Crystal, Symmetry, System, Functional, Average volume per atom [Å^3/atom]
TiGe, P63/mmc, started as wurtzite, PET-OMAD-S (machine-learned potential), 20.9